Computed values

InAlO3 in P63/mmc was studied in PBEsol+D3(BJ), where its mean atomic volume equals 10.9 Å^3/atom.